Simulation summary

| Crystal | Space group | Case | Theory | Direction-averaged lattice thermal conductivity κ_lat at 300 K from the phonon BTE with a machine learning potential and one element's atomic mass altered [W/(m K)] | Largest eigenvalue of the κl tensor at 300 K (Peierls–Boltzmann equation, machine-learned force field, mass of one species rescaled) [W/(m K)] | Phonon thermal conductivity κph in the lowest-κ direction at 300 K, from the Boltzmann equation with an ML potential and a modified mass for one element [W/(m K)] | Lattice thermal conductivity anisotropy ratio κ_max/κ_min at 300 K (BTE, machine-learned potential, one element's mass changed) | MLIP-BTE mean phonon thermal conductivity κph at 300 K with no isotopic disorder and the atomic mass of one element replaced [W/(m K)] | MLIP-BTE average phonon linewidth normalized by frequency at 300 K with mass substitution on one element [%] |
|---|---|---|---|---|---|---|---|---|---|
| K₂TaSbO₆ | Fm3̄m | temperature: 300, grain: 20, mass of: Sb, mass: 27.0 | Boltzmann equation in PET-MAD, on a structure that the potential relaxed and DFT didn't, with Sb's mass set to 27 | 20.06 | 20.06 | 20.06 | 1.00 | 20.2 | 0.8 |
| intermetallic Ca₂Mg₁₂Sn₇ | P6̄ | temperature: 300, mass of: Ca, mass: 173.0 | Boltzmann equation in PET-MAD, on a structure that the potential relaxed and DFT didn't, with Ca's mass set to 173 | 0.70 | 1.03 | 0.54 | 1.90 | 0.72 | 2.9 |